Cd4HgSSe4 (space group Imm2); PET-OMat-S (machine-learned potential); atomic volume 29.3 Å^3/atom
UPt3 (10-10) surface (space group P6_3/mmc), 9.8 Å thick film; PBEsol; magnetic moment 0.27 μ_B/atom